DFT results

HSE06 run on monoclinic hafnium dioxide (space group P21/c), Sc-on-Hf substitution complexed with an Y-on-Hf substitution (ScHf–YHf), most stable configuration of each charge state (remark: the pair may not be bound; not checked against measurements) finished: relaxation volume (charge -2, Fermi level at the valence band top) = 8.1 Å³, relaxation volume (charge -2, Fermi level at the conduction band bottom) = 7.9 Å³, slope of the formation energy with tensile biaxial strain in the (001) plane (charge -2, Fermi level at the valence band top) = -204 meV/%, slope of the formation energy with tensile strain under uniaxial stress along [100] (charge -2, Fermi level at the valence band top) = -125 meV/%
r2SCAN run on monoclinic gallia, Ca-on-Ga substitution complexed with a vacant O site (CaGa–VO), most stable configuration of each charge state (remark: not checked against measurements) finished: relaxation volume (charge +1, Fermi level at the valence band top) = 8.6 Å³, relaxation volume (charge +1, Fermi level at the conduction band bottom) = 15.8 Å³, slope of the formation energy with tensile biaxial strain in the (001) plane (charge +1, Fermi level at the valence band top) = -101 meV/%, slope of the formation energy with tensile strain under uniaxial stress along [100] (charge +1, Fermi level at the valence band top) = -26 meV/%
RPBE run on aluminium (space group Fm-3m), substitutional S (SAl) (remark: the same calculation in PBEsol missed its lab check) finished: relaxation volume = 6.9 Å³, slope of the formation energy with tensile biaxial strain in the (111) plane (minimum over orientations) = -63 meV/%, slope of the formation energy with tensile biaxial strain in the (111) plane (maximum over orientations) = -26 meV/%, slope of the formation energy with tensile strain under uniaxial stress along [100] = -10 meV/%
HSE06 run on α-aluminium oxide, Si-on-Al substitution complexed with a Zr-on-Al substitution (SiAl–ZrAl), most stable configuration of each charge state (remark: not checked against measurements) finished: relaxation volume (charge -2, Fermi level at the valence band top) = 26.6 Å³, relaxation volume (charge -2, Fermi level at the conduction band bottom) = 10.2 Å³, slope of the formation energy with tensile biaxial strain in the (001) plane (charge -2, Fermi level at the valence band top) = -1074 meV/%, slope of the formation energy with tensile strain under uniaxial stress along [100] (charge -2, Fermi level at the valence band top) = -377 meV/%
DD-r2SCAN run on rutile germanium oxide, Ga-on-Ge substitution complexed with a vacant O site (GaGe–VO), most stable configuration of each charge state (remark: not checked against measurements) finished: relaxation volume (charge +1, Fermi level at the valence band top) = 3.7 Å³, relaxation volume (charge +1, Fermi level at the conduction band bottom) = 12.1 Å³, slope of the formation energy with tensile biaxial strain in the (001) plane (charge +1, Fermi level at the valence band top) = -58 meV/%, slope of the formation energy with tensile strain under uniaxial stress along [100] (charge +1, Fermi level at the valence band top) = -15 meV/%
r2SCAN run on wurtzite GaN (space group P63mc), B on Ga's site next to a vacancy of Ga, in its lowest form at each charge (remark: not checked against measurements) finished: relaxation volume (charge -1, Fermi level at the valence band top) = -10.7 Å³, relaxation volume (charge -1, Fermi level at the conduction band bottom) = -16.4 Å³, slope of the formation energy with tensile biaxial strain in the (001) plane (charge -1, Fermi level at the valence band top) = 219 meV/%, slope of the formation energy with tensile strain under uniaxial stress along [100] (charge -1, Fermi level at the valence band top, minimum over orientations) = 31 meV/%, slope of the formation energy with tensile strain under uniaxial stress along [100] (charge -1, Fermi level at the valence band top, maximum over orientations) = 101 meV/%
DD-r2SCAN run on cubic Y2O3 (space group Ia-3), Ca on Y's site next to a vacancy of O, in its lowest form at each charge (remark: not checked against measurements) finished: relaxation volume (charge 0) = 2.4 Å³
HSE06 run on rhombohedral LaAlO3 (space group R-3c), Mn on Al's site, in its lowest form at each charge (remark: rough, as the host's stress is far from linear; not checked against measurements) finished: relaxation volume (charge +1, Fermi level at the valence band top) = 0.9 Å³, relaxation volume (charge +1, Fermi level at the conduction band bottom) = -0.6 Å³